Simulation summary

- SnSi3 in P-4m2, at 0.5 GPa: GFN1-xTB (tight binding) volume 23.9 Å³ per atom